DFT results

According to LDA, the (001) surface of Ge2Si3 (C2/m) (5.3 Å film, hydrogen-capped) has a CBM depth below vacuum of 3.29 eV. At the LDA level, a sheet of Ti2Sn2S7Se (Cm) (1 layer) shows an electronic DOS in a window of about ±0.2 eV centered on the Fermi energy of 0.170 states/eV per atom. According to LDA+U, a tetragonal TiGeO$_4$(001) slab (#88) (slab thickness = 5.1 Å) (remark: doubtful: it includes the strain energy of another functional's geometry) has a surface energy of 0.93 J/m^2. At the GGA-PBEsol level, a neutral vacancy on the niobium sublattice in orthorhombic TiNbAl$_6$ (#65) (32-atom supercell) shows an electronic DOS in a window of about ±0.4 eV centered on the Fermi energy of 0.350 states/eV per atom. According to mBJ, cubic SrTiO3 (Pm-3m) has a theoretical width of the largest electronic gap close to E$_F$ of 2.907 eV and a theoretical highest occupied to lowest unoccupied eigenvalue gap of 2.907 eV. Experimentally, it has a band gap of 3.2 eV (298 K). At the GGA-PBEsol level, trigonal Al$_3$BAs$_4$ (#156) shows a mean atomic volume of 20.5 A^3/atom. At the GGA-PBEsol level, lead replacing tantalum (site 1 of 2) in monoclinic Zr$_2$Ta$_3$C$_5$ (#12) (16.7% Pb-doped) shows an electronic DOS in a window of about ±0.4 eV centered on the Fermi energy of 0.282 states/eV per atom. According to GGA-PBE, the (101) surface of LaCo2Ge2 (I4/mmm) (11.4 Å film) has an E$_{vac}$ − E$_F$ of 4.39 eV.